{"formula": "HCOO on CO-precovered Ir(211) (9.1 CO/nm²)", "case": "supercell area of 1.09 nm²", "xc": "rev-vdW-DF2", "remark": "this method missed its lab check on clean surfaces", "energy of formation from H2O(g), CH4(g) and H2(g) [eV]": 1.28, "change in adsorbate binding energy from the clean surface (positive = weakened, negative = strengthened) [eV]": 0.86}
{"formula": "an Al vacancy near the interface of pseudomorphic Al0.5Ga0.5N on GaN(0001)", "case": "4.1 Å into the Al0.5Ga0.5N from interface 1, the Ga face, (0001), of GaN against Al0.5Ga0.5N, at a site bonded to 4 N, Fermi level at the VBM of GaN, against fcc Al", "xc": "HISS", "remark": "one site in one model; a broken-symmetry spin state; a hybrid's energy for a metal is a doubtful reference; not checked against measurements", "formation energy, charge state +1 [eV]": 8.58}
{"formula": "O_i in the interfacial region of SiO2 on Si(110)", "case": "0.9 Å into the amorphous SiO2 from interface 2, bonded to 2 Si at charge 0, Fermi level at the VBM of Si, against O2 molecules", "xc": "DFT (r2SCAN)", "remark": "one site in one model; the defect moves or rebonds away from this site; not checked against measurements", "formation energy, charge state 0 [eV]": -3.80}
{"formula": "H_i near the interface between amorphous SiO2 and β-Ga2O3(-201)", "case": "1.5 Å into the amorphous SiO2 from interface 2, bonded to 1 O at charge +1, bonded to 1 Ga at charge -1, Fermi level at the VBM of β-Ga2O3, against H2 molecules", "xc": "HISS", "remark": "one site in one model; not checked against measurements", "formation energy, charge state +1 [eV]": -4.18, "formation energy, charge state -1 [eV]": 4.70}
{"formula": "atomic Al adsorbed on Al-terminated NiAl(100)", "xc": "rev-vdW-DF2", "remark": "this method missed its lab check", "formation energy relative to Al(s) [eV]": -0.53}
{"formula": "platinum adatom on Si-terminated PtSi(011) (lattice axes b < a < c) bearing 10.1 preadsorbed Si atoms per square nanometre", "case": "supercell area of 1.58 nm²", "xc": "RPBE//rev-vdW-DF2", "remark": "the same calculation in rev-vdW-DF2 missed its lab check on clean surfaces; the surface itself rearranges", "formation energy relative to Pt(s) [eV]": -1.16, "change in adsorbate binding energy from the clean surface (positive = weakened, negative = strengthened) [eV]": -1.57}
{"formula": "CH2C(C)CH adsorbed on Al/Cu-terminated θ-CuAl2(101)", "xc": "r2SCAN+rVV10//rev-vdW-DF2", "remark": "the same calculation in rev-vdW-DF2 missed its lab check", "formation energy w.r.t. CH4(g) + H2(g) [eV]": 5.74}
{"formula": "Al(C2H5)(dmap) adsorbed on Al/Cu-terminated η2-CuAl(001) (axes b < c < a)", "case": "dmap: 1-dimethylamino-2-propoxide", "xc": "RPBE//rev-vdW-DF2", "remark": "the same calculation in rev-vdW-DF2 missed its lab check", "formation energy relative to Al(s), CH4(g), H2O(g), NH3(g) and H2(g) [eV]": 5.76}
{"formula": "one H₂O impurity, intact or dissociated to a hydroxyl pair, in a-Ga-Zn-O (Ga:Zn = 1:2)", "case": "at a site beside a void where it rests at charge 0 as two hydroxyls, with O bonded to Ga at 1.86 Å, Ga at 1.88 Å, and O bonded to Zn at 2.01 Å, Zn at 2.06 Å, Zn at 2.07 Å, Fermi level at the conduction band minimum, against water vapour", "xc": "DFT (r2SCAN)", "remark": "a learned potential made the glass; not checked against measurements, and a related check on crystals missed; without dispersion; one site in one model; includes a lasting rearrangement of the glass", "formation energy of the defect in the 0 charge state [eV]": -1.31}
{"formula": "vacant O site near the interface of the HfO2/SiO2 stack on the (110) face of Si", "case": "1.2 Å into the amorphous SiO2 from interface 1, the upper (110) face of Si against SiO2, at a site bonded to 2 Si, Fermi level at the VBM of Si, against O2 molecules", "xc": "hybrid DFT (HSE06)", "remark": "one site in one model; the defect moves or rebonds away from this site; not checked against measurements", "formation energy, charge state 0 [eV]": 5.06}
{"formula": "missing indium atom near the interface of In0.5Ga0.5As coherently grown on InP(001)", "case": "2.2 Å into the In0.5Ga0.5As from interface 1, at a site bonded to 4 As, Fermi level at the VBM of In0.5Ga0.5As, against tetragonal In", "xc": "hybrid DFT (HSE06)", "remark": "one site in one model; the defect moves or rebonds away from this site; a hybrid's energy for a metal is a doubtful reference; not checked against measurements", "formation energy, charge state +3 [eV]": 2.87, "formation energy, charge state +2 [eV]": 3.01, "formation energy, charge state +1 [eV]": 2.61}
{"formula": "an O vacancy near the interface of Al2SiO5 on GaN(0001)", "case": "5.0 Å into the amorphous Al2SiO5 from interface 1, the Ga face, (0001), of GaN against Al2SiO5, at a site bonded to 2 Al + 1 Si, Fermi level at the VBM of GaN, against O2 molecules", "xc": "HISS", "remark": "one site in one model; not converged with the cell's size; a lower structure may be missing; not checked against measurements", "formation energy, charge state +2 [eV]": -0.20}
{"formula": "atomic H adsorbed on Al-terminated γ-TiAl(110) precovered with 7.3 I per nm²", "case": "supercell area of 1.37 nm²", "xc": "optB88-vdW//rev-vdW-DF2", "remark": "the same calculation in rev-vdW-DF2 missed its lab check on clean surfaces; the surface itself rearranges; the layer rearranges into a lower form than its reference; an adsorbed state may be short-lived; the search may have missed a lower arrangement of the layer; may include a further rebuilding of the surface", "formation energy relative to H2(g) [eV]": -0.90, "change in adsorbate binding energy from the clean surface (positive = weakened, negative = strengthened) [eV]": -0.35}
{"formula": "hydrogen at an interstitial site near the interface of nitrided SiO2 with the polar basal faces of 4H-SiC", "case": "0.3 Å into the amorphous SiO2 from interface 2, the C face, (000-1), of 4H-SiC against nitrided SiO2, bonded to 1 N at charge +1, bonded to 1 C at charge -1, Fermi level at the VBM of 4H-SiC, against H2 molecules", "xc": "HISS", "remark": "one site in one model; includes a wider rearrangement of the stack; its rebonding leaves an atom further out short of a bond; not checked against measurements", "formation energy, charge state 0 [eV]": -0.03, "formation energy, charge state -1 [eV]": 1.89}
{"formula": "Rh(cyclo[C(CHCH3)CHCHCHCH])(cod) adsorbed on Rh(211)", "case": "cod: 1,5-cyclooctadiene", "xc": "r2SCAN+rVV10//rev-vdW-DF2", "remark": "the same calculation in rev-vdW-DF2 missed its lab check; a bond is so stretched that an adsorbate may be little more than its pieces; an adsorbate's ring lies on the surface, and has nearly left its metal; some starts fell apart, so it may be short-lived; the slab's lower magnetic state isn't used", "E_form (ref. Rh(s), CH4(g), H2(g)) [eV]": 12.33}
{"formula": "interstitial O in amorphous In-Ga-Zn oxide (In:Ga:Zn = 1:2:1)", "case": "at a site where it rests at charge 0 as a peroxide ion, with O bonded to Ga at 1.93 Å, Zn at 1.99 Å, and O bonded to Ga at 1.84 Å, Fermi level at the conduction band minimum, against ½O2", "xc": "HISS", "remark": "a learned potential made the glass; not checked against measurements, and a related check on crystals missed; one site in one model", "formation energy of the defect in the 0 charge state [eV]": 0.71, "formation energy of the defect in the -2 charge state [eV]": -2.45}
{"formula": "CH2C(C)CH adsorbate on the Al/Ru-terminated RuAl(110) facet", "xc": "RPBE//rev-vdW-DF2", "remark": "the same calculation in rev-vdW-DF2 missed its lab check", "formation energy w.r.t. CH4(g) + H2(g) [eV]": 5.95}
{"formula": "RhCl(ads) on (Al,Rh)-terminated RhAl(110) with Al(CH3)(ads) already present at 5.9 nm⁻²", "case": "supercell area of 1.01 nm²", "xc": "optB88-vdW//rev-vdW-DF2", "remark": "the same calculation in rev-vdW-DF2 missed its lab check on clean surfaces", "E_form (ref. Rh(s), HCl(g), H2(g)) [eV]": -1.55, "change in adsorbate binding energy from the clean surface (positive = weakened, negative = strengthened) [eV]": -1.27}
{"formula": "interstitial O near the interface of Hf0.5Zr0.5O2/SiO2 on Si(001)", "case": "6.5 Å into the Si from interface 1, the upper (001) face of Si against SiO2, bonded to 2 Si at charge 0, Fermi level at the VBM of Si, against O2 molecules", "xc": "DFT (r2SCAN)", "remark": "one site in one model; not converged with the cell's size; not checked against measurements", "formation energy, charge state 0 [eV]": -2.93}
{"formula": "CH3CC* on Al-terminated D0₂₃ (tI16) ZrAl3(110)", "xc": "RPBE//rev-vdW-DF2", "remark": "the same calculation in rev-vdW-DF2 missed its lab check", "formation energy w.r.t. CH4(g) + H2(g) [eV]": 4.47}
{"formula": "SiH2SiH2 adsorbed on Si-terminated Mo3Si(110) precovered with 4.4 Cl per nm²", "case": "supercell area of 1.35 nm²", "xc": "RPBE//rev-vdW-DF2", "remark": "the same calculation in rev-vdW-DF2 missed its lab check on clean surfaces", "formation energy w.r.t. SiH4(g) + H2(g) [eV]": -1.22, "change in adsorbate binding energy from the clean surface (positive = weakened, negative = strengthened) [eV]": -0.14}
{"formula": "atomic H adsorbed on Si-terminated NiSi2(111) precovered with 5.2 Cl per nm²", "case": "1.15 nm² cell", "xc": "optB88-vdW//rev-vdW-DF2", "remark": "the same calculation in rev-vdW-DF2 missed its lab check on clean surfaces", "formation energy relative to H2(g) [eV]": -0.19, "change in adsorbate binding energy from the clean surface (positive = weakened, negative = strengthened) [eV]": 0.11}
{"formula": "CH3CH adsorbate on the Hf/N-terminated HfN(100) facet", "xc": "optB88-vdW//rev-vdW-DF2", "remark": "the same calculation in rev-vdW-DF2 missed its lab check", "formation energy w.r.t. CH4(g) + H2(g) [eV]": 1.68}
{"formula": "O vacancy holding one H in amorphous In-Ta oxide (In:Ta = 5:1)", "case": "mean over sites, E_F = E_CBM, vs. ½O2 and ½H2", "xc": "hybrid DFT (HSE06)", "remark": "a learned potential made the glass; not checked against measurements; single trapped electrons weren't searched, and may be lower in hybrids; at some sites another trap is over 1 eV lower", "formation energy of the defect in the -1 charge state [eV]": 4.59}
{"formula": "OsAl", "sg": "Pm-3m", "case": "neutral Al vacancy", "xc": "DFT (r2SCAN)", "remark": "not checked against measurements; the vacancy reconstructs", "E_form vs. elemental bulk Al [eV]": 3.09}
{"formula": "N on Si's site near the interface of pseudomorphic Si0.75Ge0.25 on Si(001)", "case": "7.9 Å into the Si0.75Ge0.25 from interface 1, at a site bonded to 1 Ge + 3 Si, Fermi level at the VBM of Si0.75Ge0.25, against N2 molecules and Si", "xc": "DFT (r2SCAN)", "remark": "one site in one model; not checked against measurements", "formation energy, charge state +1 [eV]": 1.47, "formation energy, charge state 0 [eV]": 1.36, "formation energy, charge state -1 [eV]": 1.71}
{"formula": "NH2 adsorbed on Al-terminated Ni2Al3(10-11)", "xc": "RPBE//rev-vdW-DF2", "remark": "the same calculation in rev-vdW-DF2 missed its lab check", "formation energy w.r.t. NH3(g) + H2(g) [eV]": -1.30}
{"formula": "adsorbed SiH3SiHSiH3 on a CoSi(100) surface terminated by cobalt and silicon and already carrying 2.6 acetylacetonate ligands per square nanometer", "case": "1.56 nm² cell, acac: acetylacetonate", "xc": "r2SCAN+rVV10//rev-vdW-DF2", "remark": "the same calculation in rev-vdW-DF2 missed its lab check on clean surfaces; the slab's lower magnetic state isn't used", "formation energy w.r.t. SiH4(g) + H2(g) [eV]": -1.54}
{"formula": "O vacancy near the interface of a-HfO2 on ML MoS2", "case": "in a-HfO2, 2.2 Å from interface 2, site bonded to 3 Hf, E_F at the monolayer MoS2 VBM, referenced to molecular O2", "xc": "HSE06+D3(BJ)", "remark": "one site in one model; a lower structure may be missing; not checked against measurements", "formation energy, charge state +2 [eV]": -0.78}
{"formula": "interstitial C near the interface of Al2O3 on 4H-SiC(0001)", "case": "1.7 Å into the amorphous Al2O3 from interface 2, the C face, (000-1), of 4H-SiC against Al2O3, bonded to 1 Al + 2 O at charge 0, bonded to 2 Al + 1 O at charge -4, Fermi level at the VBM of 4H-SiC, against graphite", "xc": "HISS", "remark": "one site in one model; includes a wider rearrangement of the stack; its rebonding leaves an atom further out short of a bond; involves a charge that breaks a bond of the interface's own; the defect moves or rebonds away from this site; not converged with the cell's size; not checked against measurements", "formation energy, charge state -1 [eV]": 3.83}
{"formula": "atomic H adsorbed on Ru/Si-terminated CsCl-type RuSi(110) precovered with 12.3 H per nm²", "case": "supercell area of 0.97 nm²", "xc": "optB88-vdW//rev-vdW-DF2", "remark": "the same calculation in rev-vdW-DF2 missed its lab check on clean surfaces", "formation energy relative to H2(g) [eV]": 0.05, "change in adsorbate binding energy from the clean surface (positive = weakened, negative = strengthened) [eV]": 0.24}
{"formula": "SiH2CH3 adsorbed on Ni/Si-terminated NiSi(111) precovered with 5.2 CH3 per nm²", "case": "1.16 nm² cell", "xc": "optB88-vdW//rev-vdW-DF2", "remark": "the same calculation in rev-vdW-DF2 missed its lab check on clean surfaces", "energy of formation from CH4(g), SiH4(g) and H2(g) [eV]": -0.09, "change in adsorbate binding energy from the clean surface (positive = weakened, negative = strengthened) [eV]": 0.66}